Computed values

r²SCAN+rVV10//rev-vdW-DF2 predicts that the reaction AlCl3* → AlCl2* + Cl* on Al/Rh-terminated RhAl(110) precovered with 11.9 F per nm² (1.01 nm² cell) (remark: the same calculation in rev-vdW-DF2 missed its lab check on clean surfaces' barriers; the surface itself rearranges; counts from the reactant's rearranged layer; may include a further rebuilding of the surface; it binds differently on the clean surface) has a transition-state energy relative to that on the clean surface, both referenced to the gas phase of 0.25 eV.
rev-vdW-DF2 predicts that the HCOOH* → COOH* + H* step on an Ru(0001) slab with 1.3 chd per nm² already adsorbed (1.59 nm² cell, chd: 1,3-cyclohexadiene) (remark: this method missed its lab check on clean surfaces' barriers; the search may have missed a lower arrangement of the layer; the clean surface's cell may differ in width) has a transition-state energy relative to that on the clean surface, both referenced to the gas phase of 0.01 eV.
rev-vdW-DF2 predicts that the reaction CH3OH* → CH3* + OH* on Rh(111) precovered with 1.9 (MeCp) per nm² (1.57 nm² cell) (remark: this method missed its lab check on clean surfaces' barriers; it binds differently on the clean surface; the clean surface's cell may differ in width) has a transition-state energy relative to that on the clean surface, both referenced to the gas phase of 0.27 eV.
r²SCAN+rVV10//rev-vdW-DF2 gives the reaction Sc(Me-amd)Cp2* → ScCp2* + Me-amd* on Al/Sc-terminated Al3Sc(111) precovered with 2.0 Me-amd per nm² (2.03 nm² cell, Me-amd: N,N'-dimethylacetamidinate) (remark: the same calculation in rev-vdW-DF2 missed its lab check on clean surfaces' barriers; it binds differently on the clean surface; the clean surface's value is doubtful) a transition-state energy relative to that on the clean surface, both referenced to the gas phase of 2.78 eV.
rev-vdW-DF2 predicts that SiH4* dissociation into SiH3* and H* on Si-terminated TaSi2(10-12) with 17.7 preadsorbed Ta atoms per nm² (lateral cell area: 1.53 nm²) (remark: this method missed its lab check on clean surfaces' barriers; the layer has a lower arrangement that the search missed; the clean surface's value is doubtful) has a transition-state energy relative to that on the clean surface, both referenced to the gas phase of -1.92 eV.
optB88-vdW//rev-vdW-DF2 gives Ir(acac)(CO)2_ad → Ir(CH3C(O)CC(CH3)O)(CO)2_ad + H_ad on iridium (211) bearing 2.2 preadsorbed B per nm² (1.82 nm² cell, acac: acetylacetonate) (remark: the same calculation in rev-vdW-DF2 missed its lab check on clean surfaces' barriers; it binds differently on the clean surface) a transition-state energy relative to that on the clean surface, both referenced to the gas phase of 0.73 eV.
optB88-vdW//rev-vdW-DF2 gives the reaction Ru(Me-amd)2(CO)2* → Ru(CH3NC(CH3)NCH2)(Me-amd)(CO)2* + H* on Al-terminated RuAl(100) precovered with 14.9 Al per nm² (1.61 nm² cell, Me-amd: N,N'-dimethylacetamidinate) (remark: the same calculation in rev-vdW-DF2 missed its lab check on clean surfaces' barriers; the surface itself rearranges; the layer is metastable; it binds differently on the clean surface) a transition-state energy relative to that on the clean surface, both referenced to the gas phase of -0.26 eV.
rev-vdW-DF2 predicts that the reaction Ni(iPr-amd)2* → Ni(CH3CH(CH3)NC(CH2)NCH(CH3)CH3)(iPr-amd)* + H* on Ni/Si-terminated NiSi(111) precovered with 3.9 CH3 per nm² (1.54 nm² cell, iPr-amd: N,N'-diisopropylacetamidinate) (remark: this method missed its lab check on clean surfaces' barriers; the surface itself rearranges; the layer rearranges into a higher form than its reference, and a lower one may exist; the clean surface was searched harder than the layer; it binds differently on the clean surface) has a transition-state energy relative to that on the clean surface, both referenced to the gas phase of 2.82 eV.
optB88-vdW//rev-vdW-DF2 gives the reaction HCOOH* → CHOH* + O* on Mo(110) precovered with 2.9 (CH3)3CN per nm² (1.75 nm² cell) (remark: the same calculation in rev-vdW-DF2 missed its lab check on clean surfaces' barriers; the clean surface's cell may differ in width) a transition-state energy relative to that on the clean surface, both referenced to the gas phase of 0.40 eV.
rev-vdW-DF2 predicts that the reaction SiH2Cl2* → SiH2Cl* + Cl* on Si-terminated PtSi(011) (axes b < a < c) precovered with 6.3 Cl per nm² (1.58 nm² cell) (remark: this method missed its lab check on clean surfaces' barriers; the barrier may be too high, as the path starts above the reactants' lowest state; the surface itself rearranges; the layer rearranges into a higher form than its reference, and a lower one may exist; it binds differently on the clean surface) has a transition-state energy relative to that on the clean surface, both referenced to the gas phase of 1.85 eV.
rev-vdW-DF2 gives the reaction Si2Cl6* → SiCl2SiCl3* + Cl* on Si-terminated Mo3Si(110) precovered with 3.0 PF3 per nm² (1.35 nm² cell) (remark: this method missed its lab check on clean surfaces' barriers; the layer rearranges into a higher form than its reference, and a lower one may exist; it binds differently on the clean surface; the clean surface's value is doubtful) a transition-state energy relative to that on the clean surface, both referenced to the gas phase of 0.40 eV.
optB88-vdW//rev-vdW-DF2 predicts that the elementary step Al(CH3)3* → Al(CH3)2* + CH3* over the Al termination of Al3Ta(110) in the presence of preadsorbed iodine (5.7 atoms/nm²) (lateral cell area: 1.4 nm²) (remark: the same calculation in rev-vdW-DF2 missed its lab check on clean surfaces' barriers; only an estimate, as no saddle converged; it binds differently on the clean surface; the clean surface's value is doubtful) has a transition-state energy relative to that on the clean surface, both referenced to the gas phase of 0.42 eV.
rev-vdW-DF2 gives SiH3Cl* → SiH3* + Cl* on Co/Si-terminated CoSi(100) with 1.9 (Cp) per nm² already adsorbed (lateral cell area: 1.56 nm²) (remark: this method missed its lab check on clean surfaces' barriers; the barrier may be too high, as the path starts above the reactants' lowest state; the clean surface's value is doubtful; the clean surface's cell may differ in width) a transition-state energy relative to that on the clean surface, both referenced to the gas phase of 0.08 eV.
rev-vdW-DF2 gives the reaction SiH3Cl* → SiH2Cl* + H* on Si-terminated IrSi(011) (axes b < a < c) precovered with 19.1 Ir per nm² (1.57 nm² cell) (remark: this method missed its lab check on clean surfaces' barriers; the saddle is mainly another motion than the bond's breaking; the clean surface's value is doubtful) a transition-state energy relative to that on the clean surface, both referenced to the gas phase of -0.10 eV.
r²SCAN+rVV10//rev-vdW-DF2 predicts that Al(CH3)2Cl* → Al(CH3)Cl* + CH3* over NiAl(110) terminated by Al and Ni, CO precoverage 8.5 nm⁻² (lateral cell area: 0.94 nm²) (remark: the same calculation in rev-vdW-DF2 missed its lab check on clean surfaces' barriers; the barrier may be too high, as the path starts above the reactants' lowest state; it binds differently on the clean surface) has a transition-state energy relative to that on the clean surface, both referenced to the gas phase of 1.14 eV.
RPBE//rev-vdW-DF2 gives the reaction SiHCl3* → SiHCl2* + Cl* on Si-terminated MnP-type RhSi(011) (axes b < a < c) precovered with 7.6 Cl per nm² (lateral cell area: 1.58 nm²) (remark: the layer rearranges into a higher form than its reference, and a lower one may exist; the clean surface's value is doubtful; it binds differently on the clean surface) a transition-state energy relative to that on the clean surface, both referenced to the gas phase of 3.08 eV.